| crystal | case | functional | remark | result |
|---|---|---|---|---|
| cubic Dy2O3 | fluorine replacing oxygen | DD-RSH-CAM | - | distance from the F atom to its nearest neighbour, Dy (charge +1) 2.34 Å; displacement of the F atom from the lattice site (charge +1) 0.05 Å; distance from the F atom to its nearest neighbour, Dy (charge 0) 2.33 Å; displacement of the F atom from the lattice site (charge 0) 0.07 Å; distance from the F atom to its nearest neighbour, Dy (charge -1) 2.25 Å; displacement of the F atom from the lattice site (charge -1) 0.30 Å |
| amorphous In-Ga-Zn oxide (In:Ga:Zn = 5:1:3) | Zn atom (with a share of the trapped electrons; neighbours O at 1.88, 1.92, 1.98 and 2.06 Å; nearest metal In at 2.99 Å; 2.23 Å from the defect) at an O vacancy (charge 0; the missing O was bonded to 3 In and 1 Zn; nearest metals In at 1.7 Å, In at 1.9 Å, Zn at 2.2 Å, In at 2.7 Å and In at 3.5 Å) | r2SCAN ΔSCF | not checked against measurements; a learned potential made the glass | core-level Zn 2p binding-energy shift (relative to its element's mean in the defect-free film) 0.11 eV |